{"formula": "gas-phase proton-transfer reaction Al(CH3O)2(CH3) + CH3OH → Al(CH3O)3 + CH4", "xc": "ωB97X-D3(BJ)", "activation entropy at 298 K and 1 bar (from separated reactants, singlet path) [J/(mol K)]": -158.8, "zero-point contribution to the activation enthalpy (from separated reactants, singlet path) [kJ/mol]": -5.1}
{"formula": "V_Ga near the SiO2/GaN interface on the polar faces of GaN", "case": "depth 3.3 Å in the GaN, Ga-polar (0001) face against SiO2, interface 1", "xc": "DFT (r2SCAN)", "remark": "one site in one model; one charge is only metastable; a broken-symmetry spin state; the same calculation in HSE06 missed its lab check", "transition level above valence band of GaN (+1/0) [eV]": -0.02}
{"formula": "added Zn atom in a-Si2N2O", "case": "+2 charge state, Fermi level at the middle of the gap, averaged over supercells using the most stable site in each", "xc": "HSE06 on r2SCAN geometries", "remark": "not checked against measurements; a learned potential made the glass; the guest binds to a flaw of the glass in some cells", "solution energy (against a free Zn atom) [eV]": 0.84}
{"formula": "amorphous indium gallium zinc oxide with an atomic ratio of In:Ga:Zn = 3:2:1", "case": "Zn atom (bonded to 3 O; to 4 O without the defect; 2.55 Å from the defect) at an O vacancy holding one H (charge +1; as H on metal; the missing O was bonded to 1 In, 1 Ga and 2 Zn; nearest metals Ga at 1.9 Å, Zn at 2.3 Å, In at 2.5 Å, Zn at 2.6 Å and Ga at 3.2 Å)", "xc": "DFT (r2SCAN)", "remark": "such values missed their lab check; a learned potential made the glass; includes a lasting rearrangement of the glass", "quadrupole coupling C_Q of ⁶⁷Zn [MHz]": 54.2, "field-gradient asymmetry η": 0.22}
{"formula": "wurtzite AlN", "sg": "P63mc", "case": "C on N's site next to Mg on Al's site, in its lowest form at each charge", "xc": "DFT (r2SCAN)", "remark": "the spin is unsure; not checked against measurements", "transition level above valence band (0/-1) [eV]": 0.80, "pressure coefficient of the transition level's height above the valence band (0/-1) [meV/GPa]": 0, "pressure coefficient of the transition level's depth below the conduction band (0/-1) [meV/GPa]": 42}
{"formula": "m-zirconium oxide", "case": "Ge-Ge pair (Ge_Zr–Ge_Zr), charge +1, spin 1/2, about Ci symmetry, nucleus: O with 3 Zr at 2.09 to 2.19 Å, 2.5 Å from the atom with the most spin, mean of 2 alike", "xc": "r2SCAN on HSE06 geometries", "quadrupole coupling eQVzz/h of ¹⁷O [MHz]": -1.31, "net spin on the atom (in its Voronoi cell) [electrons]": 0.018}
{"formula": "[Ta(C2O4)3(H2O)2]⁻(aq)", "case": "dodecahedral, singlet, ligand bound by 6 carboxyl O; ligand, in any protonation state: oxalate", "xc": "B3LYP-D4/C-PCM with 12 explicit outer waters", "remark": "a species may have a lower form", "mean bond length from Ta to the ligand's carboxyl O [Å]": 2.105, "mean bond length from Ta to water [Å]": 2.133, "number of hydrogen bonds donated to the outer waters": 4, "number of hydrogen bonds accepted from the outer waters": 7}
{"formula": "vdW heterojunction of 1L CdCl2 on 1L HfSe2 with antiparallel AbC-AcB stacking order", "case": "site order bottom to top, uppercase = anion, coherently strained layers", "xc": "r2SCAN+rVV10", "remark": "not checked against measurements", "interlayer spacing between the facing atomic planes [Å]": 3.097, "electrostatic potential step (vacuum above minus below) [mV]": 51.9, "interlayer shear mode of rigid layers [cm-1]": 15.0, "interlayer breathing mode of rigid layers [cm-1]": 29.5, "electron transfer from the lower layer to the upper [×10¹² cm⁻²]": -1.29}
{"formula": "InN (space group P63mc) doped with 2.0×10²¹ cm⁻³ C (6.25% of the In sublattice)", "case": "neutral dopant superlattice, lattice fixed at the undoped r2SCAN value, C_s site, without SOC", "xc": "LAK on r2SCAN geometries", "remark": "the same calculation in HSE06 missed its lab check; the host is distorted throughout the cell", "rise of the absorption edge (undoped host with as many electrons in rigid bands) [eV]": 2.276, "optical effective mass (undoped host with as many electrons in rigid bands) [m_e]": 0.556, "unscreened plasma energy (undoped host with as many electrons in rigid bands) [eV]": 2.23}
{"formula": "atomic Br adsorbed on Sc/Si-terminated ScSi(010) (axes c < a < b)", "xc": "r2SCAN+rVV10//rev-vdW-DF2", "remark": "the same calculation in rev-vdW-DF2 missed its lab check", "adsorption energy (negative if bound) [eV]": -4.53, "formation energy (against HBr(g) and H2(g)) [eV]": -2.84}
{"formula": "pristine Ta(110)", "case": "surface Ta atom (bonded to 10 Ta, and to 2 C and W of the adsorbate; level with the adsorbate-free surface's top heavy atom; one of 2 alike) beside the adsorbed product of the step W(CO)5* → W(CO)4* + CO* (earlier: W(CO)6 dissociates at its bond to CO), surface concentration Γ = 0.81 nm⁻²", "xc": "r2SCAN+rVV10", "remark": "the product may have lower forms", "shortest bond length Ta-Ta [Å]": 2.72, "longest bond length Ta-Ta [Å]": 3.60, "shortest bond length Ta-C (to the adsorbate) [Å]": 2.15, "longest bond length Ta-C (to the adsorbate) [Å]": 2.21, "bond length Ta-W (to the adsorbate) [Å]": 2.65}
{"formula": "regular Si-O bond near the boundary between an amorphous HfO2 layer and its amorphous SiO2 underlayer (model 2)", "case": "0.7 Å into the amorphous SiO2 from interface 1, total charge 0, reaction: Si-O + H2 → Si-H + H-O", "xc": "DFT (r2SCAN)", "remark": "one path at one site in one model; an end point may not be fully relaxed; may include a change elsewhere in the stack; not checked against measurements", "forward barrier [eV]": 2.68, "reverse barrier [eV]": 0.63, "reaction energy (final less initial state) [eV]": 2.05}
{"formula": "gaseous ReCl", "case": "name: rhenium monochloride", "xc": "PBE0-D3(BJ)//ωB97X-D3(BJ)", "remark": "not checked against measurements; includes a large, rough spin-orbit shift; a ground state's spin is unsure; this method's vertical and adiabatic electronic energies are in an impossible order, so at least one is poor", "adiabatic electron affinity [eV]": 1.55}
{"formula": "amorphous In-Ga oxide (In:Ga = 2:1)", "case": "O atom (bonded to 2 In and 1 Ga; to 2 In and 2 Ga without the defect; 3.49 Å from the defect) at an O vacancy (charge +2; the missing O was bonded to 1 In and 2 Ga; nearest metals Ga at 2.1 Å, In at 2.2 Å, Ga at 2.6 Å, Ga at 2.8 Å and In at 3.6 Å)", "xc": "DFT (r2SCAN)", "remark": "such values missed their lab check; a learned potential made the glass; includes a lasting rearrangement of the glass", "quadrupole coupling C_Q of ¹⁷O [MHz]": 5.37, "field-gradient asymmetry η": 0.20}
{"formula": "reaction Pt(CH3)3(Cp)* → Pt(CH3)3* + (Cp)* on Si-terminated PtSi(011) (axes b < a < c) precovered with 5.7 Cl per nm²", "case": "surface cell area 1.58 nm²", "xc": "harmonic transition-state theory on optB88-vdW//rev-vdW-DF2", "remark": "the same calculation in rev-vdW-DF2 missed its lab check on clean surfaces' barriers; the surface itself rearranges; the layer rearranges into a higher form than its reference, and a lower one may exist; DFT didn't follow the whole path; may be too fast, as any rise to the separated fragments isn't counted", "log10 of the forward rate constant in s⁻¹ (200 °C)": 1.7, "log10 of the forward rate constant in s⁻¹ (300 °C)": 3.5, "log10 of the forward rate constant in s⁻¹ (400 °C)": 4.8, "log10 of the reaction probability per collision from the gas (300 °C, if the layer doesn't block it)": -9.4}
{"formula": "mixed adlayer of H2S, SH and H on sphalerite-structure ZnS(110), formed by adsorbing one molecule per top-layer Zn and dissociating a third of the molecules", "case": "band of the scissor of SH2 bonded to Zn (the lower in wavenumber of 2 such; one mode per cell) at the reacting site after the step S-H* + SiMe3(NMe2) → S-SiMe3* + HNMe2, cell area 1.2 nm²", "xc": "rev-vdW-DF2", "remark": "the product may have lower forms", "harmonic wavenumber [cm-1]": 1099}